Calculated properties

With WC, we obtain for HfWTi2O8 (space group Imm2) (remark: doubtful: the average over energy may be far from the value at the Fermi level itself, and can even change the other way) a density of states within about 0.4 eV of the Fermi level of 0.460 states/eV per atom and a spin polarisation near the Fermi level of 35.10 %. With LDA, we obtain for HfTa2C3 (space group Immm) a longest distance from Ta to its first shell of neighbours of 2.232 Å.